{"formula": "RaSnCl6", "sg": "R-3, no. 148", "xc": "HSE06", "m_e* [mₑ]": 0.56}
{"formula": "RbKAgP", "sg": "P21/m, no. 11", "xc": "PBEsol", "m_e* [mₑ]": 0.33}
{"formula": "C6H14N2", "sg": "P21/c", "xc": "r2SCAN+D3(BJ)", "m_e* [mₑ]": 1.20}
{"formula": "GaPO4", "sg": "P6222, no. 180", "xc": "r2SCAN", "m_e* [mₑ]": 0.50}
{"formula": "HgGa2O2Se2", "sg": "P1, no. 1", "xc": "r2SCAN", "m_e* [mₑ]": 0.17}
{"formula": "C26H34N4", "sg": "P-1, no. 2", "case": "under an applied pressure of 3 GPa", "xc": "GAM", "m_e* [mₑ]": 1.98}
{"formula": "Kr", "sg": "Fm-3m, no. 225", "case": "under an applied pressure of 4.5 GPa", "xc": "revTPSS", "m_e* [mₑ]": 0.38, "lab value": "Kr (solid, Fm-3m) at ambient pressure: electron mass = 0.5 m_e (from Wannier series of methyl iodide impurity, impurity absorption spectra)"}
{"formula": "ZnSnO2", "sg": "Imma, no. 74", "xc": "LDA", "m_e* [mₑ]": 0.25}
{"formula": "Mg2AgAlTe4", "sg": "I-42m, no. 121", "xc": "r2SCAN", "m_e* [mₑ]": 0.17}
{"formula": "Li3Y3Pd2PtSi3", "sg": "Cc", "xc": "PBEsol", "m_e* [mₑ]": 0.74}
{"formula": "MgCdHgTe3", "sg": "C2221, no. 20", "xc": "PBEsol+D3(BJ)", "m_e* [mₑ]": 0.08}
{"formula": "Rb2LiAlH6", "sg": "Fm-3m", "xc": "LDA", "m_e* [mₑ]": 0.46}
{"formula": "CdHg2Zn2S5", "sg": "R3m, no. 160", "xc": "r2SCAN", "m_e* [mₑ]": 0.11}
{"formula": "C2H16B9N", "sg": "P21, no. 4", "xc": "r2SCAN-L", "remark": "doubtful", "m_e* [mₑ]": 1.99}
{"formula": "SrCa2WN4", "sg": "Pmn21, no. 31", "xc": "PBEsol", "m_e* [mₑ]": 0.77}
{"formula": "NaBaAgSnS4", "sg": "I-4, no. 82", "xc": "SCAN+rVV10", "m_e* [mₑ]": 0.33}
{"formula": "double perovskite MgLa2GeO6", "xc": "TM", "m_e* [mₑ]": 1.46}
{"formula": "Fr4K2ICl5", "sg": "P-3m1, no. 164", "case": "under an applied pressure of 2 GPa", "xc": "r2SCAN", "m_e* [mₑ]": 0.42}
{"formula": "C6H6N4O2", "sg": "P-1, no. 2", "case": "(001) biaxial strain, ε = -3%", "xc": "HISS", "remark": "doubtful", "m_e* [mₑ]": 2.18}
{"formula": "GaAlN2", "sg": "Cm, no. 8", "case": "(100)-plane biaxial strain: +1.5%, cell clamped out of plane", "xc": "LDA", "m_e* [mₑ]": 0.24}
{"formula": "SnTeS4", "sg": "P2/m", "case": "+4.5% shear strain between [100] and [010]", "xc": "r2SCAN+D3(BJ)", "m_e* [mₑ]": 0.43}
{"formula": "2H-BaNiO3", "sg": "P63/mmc", "case": "+2% biaxial strain in the (0001) plane", "xc": "r2SCAN", "remark": "doubtful", "m_e* [mₑ]": 1.63}
{"formula": "cubic CsPbBr3", "sg": "Pm-3m", "case": "+0.5% uniaxial strain along [110]", "xc": "PBEsol", "m_e* [mₑ]": 0.19}
{"formula": "VNbO5", "sg": "P4/nmm, no. 129", "case": "uniaxial strain ∥ [100]: -0.75%", "xc": "r2SCAN+D3(BJ)", "remark": "doubtful", "m_e* [mₑ]": 1.58}
{"formula": "C7H6N2", "sg": "P21, no. 4", "xc": "r2SCAN+D3(BJ)", "m_e* [mₑ]": 2.80}
{"formula": "Rb2CaF2I2", "sg": "I4/mmm, no. 139", "xc": "r2SCAN", "m_e* [mₑ]": 0.36}
{"formula": "AgAuZnSiS4", "sg": "I-4, no. 82", "case": "(001) biaxial strain, ε = +2%", "xc": "GLLB-SC", "m_e* [mₑ]": 0.20}
{"formula": "RbCdCl2Br", "sg": "P4/mmm", "case": "-1% uniaxial strain along [001]", "xc": "r2SCAN", "m_e* [mₑ]": 0.24}
{"formula": "RbCdCO3H", "sg": "P-6m2, no. 187", "case": "constrained to the KCdCO3H lattice", "xc": "vdW-DF-cx", "m_e* [mₑ]": 0.34}
{"formula": "ZnHgSSe", "sg": "P3m1", "xc": "HSE06", "m_e* [mₑ]": 0.10}
{"formula": "Cd4SnSiO8", "sg": "P2/m, no. 10", "case": "under an applied pressure of 4.5 GPa", "xc": "PBEsol", "m_e* [mₑ]": 0.17}
{"formula": "Cs2Hg2Br2I3Cl", "sg": "Pm", "case": "+1.6% uniaxial strain along [001]", "xc": "r2SCAN", "remark": "doubtful: the cell may not be fully relaxed", "m_e* [mₑ]": 0.63}